DFT results

* Cu₆InGe (space group P6̄m2, No. 187): r2SCAN+rVV10 density 9.11 g/cm³, energy above competing phases 33 meV/atom, cohesive energy 3.92 eV/atom, states at Fermi level 0.29 per eV per atom
* Nb₃AlC₂ (space group P6₃/mmc, No. 194): r2SCAN density 6.79 g/cm³, energy above competing phases -1 meV/atom, cohesive energy 6.99 eV/atom, states at Fermi level 0.24 per eV per atom